Simulation summary

HSE06 hybrid DFT gives Mo on In's site next to Si on In's site in bixbyite In2O3 (Ia-3) (charge +2, spin 1, on the In site with 6 O at a mean 2.19 Å and the In site with 6 O at a mean 2.19 Å, about C1 symmetry, nucleus: In with 6 O at 2.15 to 2.37 Å, 3.3 Å from the atom with the most spin) a quadrupole coupling eQVzz/h of ¹¹⁵In of 206 MHz, a field-gradient asymmetry η of 0.72, a net spin on the atom (in its Voronoi cell) of 0.012 electrons, a net s spin on the atom (in its PAW sphere) of 0.011 electrons, a net p spin on the atom (in its PAW sphere) of 0.003 electrons and a net d spin on the atom (in its PAW sphere) of 0.001 electrons.
r2SCAN on HSE06 geometries predicts that the point defect Au_Ga in InGaZnO4 (indium gallium zinc oxide) (P2/m, monoclinic) (Ga and Zn ordered in rows, charge -1, spin 1/2, about Cs symmetry, nucleus: In with 6 O at 2.15 to 2.22 Å, 3.64 Å from the atom with the most spin, mean of 2 alike) has a quadrupole coupling eQVzz/h of ¹¹⁵In of 156 MHz and a net spin on the atom (in its Voronoi cell) of 0.000 electrons.